DFT results

| Formula | Space group | Case | lab value | Method | Remark | Result |
|---|---|---|---|---|---|---|
| CSi11 | C2 | - | - | LDA | doubtful: it relaxed to a cell whose proportions differ from the given one's by over 8% | orientationally averaged effective hole mass (harmonic average) 0.242 mₑ |
| monoclinic O2Zr | P21/c | (001) facet, 5.3 Å thick layer | O2Zr (phase not stated): electron affinity = 2.4 eV | HSE06@PBE | - | conduction band minimum below the vacuum level 2.46 eV |
| CHfN2Ti2 | I4/mmm | neutral Ti-on-Hf antisite (TiHf), 30 atoms per supercell | - | PBEsol | - | DOS within ~0.4 eV of EF 0.340 states/eV per atom |
| CoNiSi8Ti2 | Cmmm | Ti-site Zr (ZrTi), substituted fraction x = 1/4 | - | PBE | - | lattice parameter a 7.155 Å; unit cell dimension b 14.11 Å; c-axis length 3.578 Å; ⟨dNN⟩ (dopant site, 8-fold coordination) 2.738 Å; relative change in mean atomic volume 1.868 % |
| PdTh | Pnma | (001) facet, 14.5 Å thick layer | - | rVV10 | - | work function φ 3.39 eV |
| Ge2HfLi2Sr | P-62m | neutral Sr-site vacancy (VSr), 36 atoms per supercell | - | PBEsol | doubtful: the moment doesn't fit the electron count, so bands are partly filled on this k-mesh | calculated HOMO-LUMO gap 0.000 eV |
| half-Heusler MnPtSb | - | neutral Pt-site vacancy (VPt), relative to the pure elements, supercell of 24 atoms | - | SevenNet-0 (machine-learned potential) | - | E_f 1.54 eV |
| Ge3Si3N8 | Imm2 | neutral N vacancy (site 2 of 4), 28-atom cell | - | PBE | - | average nearest-neighbor outward relaxation at the defect site -0.014 Å; displacement d_max of the most displaced host atom 0.196 Å |